r2SCAN run on YZrN2 (R-3m), dilute Bi solute finished: dilute heat of solution of Bi = 4.16 eV, heat of solution of bismuth at its solubility limit = 4.16 eV, change in crystal volume on incorporating a single bismuth impurity = 4.4 Å3
r2SCAN run on ScHf6N (C2/c), dilute Bi solute finished: dilute heat of solution of Bi = -0.21 eV, heat of solution of bismuth at its solubility limit = 1.65 eV, change in crystal volume on incorporating a single bismuth impurity = -1.0 Å3
r2SCAN run on ScHf4N4 (I4/m), dilute Bi solute finished: dilute heat of solution of Bi = 4.75 eV, heat of solution of bismuth at its solubility limit = 5.31 eV, change in crystal volume on incorporating a single bismuth impurity = 11.0 Å3
r2SCAN run on Ta4C2N (R-3m), dilute Bi solute finished: dilute heat of solution of Bi = 4.73 eV, heat of solution of bismuth at its solubility limit = 4.73 eV, change in crystal volume on incorporating a single bismuth impurity = 7.2 Å3
r2SCAN run on Zr4C3 (C2/m), dilute Bi solute finished: dilute heat of solution of Bi = 3.20 eV, heat of solution of bismuth at its solubility limit = 4.21 eV, change in crystal volume on incorporating a single bismuth impurity = 27.6 Å3
LDA run on B20 CoSi (P213), dilute Bi solute finished: dilute heat of solution of Bi = 3.52 eV, heat of solution of bismuth at its solubility limit = 3.52 eV, change in crystal volume on incorporating a single bismuth impurity = 13.2 Å3
r2SCAN run on Ir2B (P63/mmc), dilute Bi solute finished: dilute heat of solution of Bi = 3.52 eV, heat of solution of bismuth at its solubility limit = 3.61 eV, change in crystal volume on incorporating a single bismuth impurity = 10.2 Å3
r2SCAN run on β-Nb2C (P-31m), dilute Bi solute finished: dilute heat of solution of Bi = 4.56 eV, heat of solution of bismuth at its solubility limit = 4.56 eV, change in crystal volume on incorporating a single bismuth impurity = 6.6 Å3